InGaZnO4 (amorphous, low density, 5.24 g/cm³), Ga atom (neighbours O at 1.82, 1.82 and 1.87 Å; nearest metal Ga at 2.77 Å; 1.57 Å from the defect) with the most spin in its sphere at an O vacancy (charge +1; the missing O was bonded to 2 Ga and 1 Zn; nearest metals Ga at 1.6 Å, Ga at 1.8 Å, Zn at 2.0 Å, Zn at 3.1 Å and Ga at 3.7 Å) by HSE06 on r2SCAN geometries (remark: a learned potential made the glass; this form is never the stable one in HSE06) → s contribution to the local spin moment in the PAW sphere 0.050 electrons, p spin population ρp inside the atom's PAW sphere 0.093 electrons, d contribution to the atomic spin moment inside the PAW sphere 0.020 electrons